Calculated properties

BaTiO3 in P4mm (tetragonal perovskite structure, in shear on (010) along [101], other stresses relaxed) was studied in DFT-r2SCAN (remark: in r2SCAN the structure is unstable, or nearly so, even before it's strained; the structure may change to another form before the highest stress; past the peak, where the crystal may have given way), where its interatomic distance of the most elongated Ti-O neighbor pair at 36.8% applied shear strain equals 4.268 angstrom.
TiO2 in I41/amd (anatase structure, in tension along [110], other stresses relaxed) was studied in DFT-r2SCAN (remark: past the first instability in r2SCAN), where its length of the most stretched Ti–O bond at 37.5% tensile strain equals 2.232 angstrom, its length of the most stretched Ti–O bond at 40% tensile strain equals 2.260 angstrom, its length of the most stretched Ti–O bond at 42.5% tensile strain equals 2.288 angstrom, its length of the most stretched Ti–O bond at 45% tensile strain equals 2.316 angstrom, its length of the most stretched Ti–O bond at 47.5% tensile strain equals 2.345 angstrom and its length of the most stretched Ti–O bond at 50% tensile strain equals 2.374 angstrom.